Calculated properties

The reaction Mo(CO)6 → Mo(CO)5* + CO* at a full inhibitor layer of 2,2,6,6-tetramethyl-3,5-heptanedione (enol) (bound by Hthd → C11H19O2* + ½ H2; 1.3 per nm²) on bare (110) face of molybdenum (simulation cell cross-section 1.54 nm²) was studied in rev-vdW-DF2//r²SCAN+rVV10 (remark: not checked against measurements), where its ΔEr for forming the adsorbed products from the non-interacting reactants equals -4.00 eV.